DFT results

LDA gives a sheet of In₄TeSeS₂ (Cm) (thickness of 2 layers) an electron effective mass of 0.16 m₀.
SevenNet-l3i5+D3(BJ) (machine-learned potential) gives BeHgCdTe₃(112̄0) surface (P3m1) (film 4.5 angstroms in thickness) an E_surf of 0.3 J/m2.
PBEsol predicts that YInF6 (C2) has a unit-cell parameter a of 6.008 Å, a cell parameter along the b axis of 6.008 Å, a cell length c of 8.455 Å, a ρ_calc of 3.457 g/cm^3, a mean NN distance of 2.098 Å and an avg. distance from In to its 6 NNs of 2.101 Å.
MACE-MPA-0 (machine-learned potential) gives SnGeSeTe (R3m) a V/N of 29 Å3/atom.
r2SCAN+rVV10 predicts that ordered Zr₀.₅Ti₀.₅O₂(001) surface (P2₁) (film 15.4 angstroms in thickness) (remark: doubtful: it includes the strain energy of another functional's geometry) has an E_surf of 2.7 J/m2.
LDA predicts that Ge₄AsS₂Cl (Pm) has an enthalpy of formation of -0.3 eV/atom.
PBE gives a sheet of GaAlZnP₂I₂ a mean NN distance of 2.408 Å, a thickness between the outermost atoms of 3.334 Å, a unit-cell parameter a of 5.636 Å, a cell parameter along the b axis of 5.765 Å, an avg. distance from Al to its 2 NNs of 2.363 Å and an avg. distance from Ga to its 2 NNs of 2.343 Å.
PBE+D3(BJ) gives a neutral S vacancy (site 5 of 7) in Ta3NbS7Se (P3m1) (36-atom cell) a mean radial displacement of the defect's first coordination shell (positive outward) of 0.238 Å and a maximum host-atom displacement of 0.564 Å.
PET-MAD-S 1.6 (machine-learned potential) gives C substituting for Se in Bi2Se (I41/amd) (1 in 8) a ΔE_sub of 4.1 eV.
rSCAN gives Zr₄C₃N (Pm3̄m) a D(E) averaged from about 0.4 eV below to about 0.4 eV above EF of 0.185 states/eV per atom.
PBEsol+D3 gives MgCd3O4 (Amm2) an orientationally averaged effective hole mass (harmonic average) of 0.249 m₀.
rev-vdW-DF2 predicts that a sheet of ordered Hf₀.₇₅Zr₀.₂₅Se₂ (C2/m) (thickness of 2 layers) has an EA of 5.3 eV.